r2SCAN+rVV10 run on α-cristobalite SiO2(101) with a single-silanol density of 4.9 nm⁻², band of the B-O stretch of O bonded to B and Hf (mixed with the B-O stretch of O bonded to B and Si; one mode per cell) at the reacting site after the step B-O-H* + Hf(NMe2)4 → B-O-Hf(NMe2)3* + HNMe2 (earlier: BCl3 binds at O-H and loses Cl as HCl, then H2O replaces the grafted group's Cl with OH, releasing HCl (twice)), 1.6 nm² cell (remark: the product may have lower forms) finished: avg. bond length (stretching bonds) = 1.348 Å, interatomic force constant along the bond axis, from the Cartesian Hessian = 28.7 eV/Å², relative contribution of the named vibration to the band = 50 %